Simulation summary

DD-PBE0 on HSE06 geometries run on 4H-silicon carbide, vacancy–arsenic complex (V_Si–As_Si), 4H polytype, charge -2, spin 1/2, on the quasi-cubic site of Si and the quasi-cubic site of Si, about C1 symmetry, nucleus: C with 4 Si at 1.88 to 1.90 Å, 2.91 Å from the atom with the most spin finished: A_iso(¹³C) = 14.7 MHz, dipolar part of the ¹³C hyperfine interaction, (A∥ − A_iso)/2 = 5.71 MHz, atomic spin population (Voronoi partitioning) = 0.049 electrons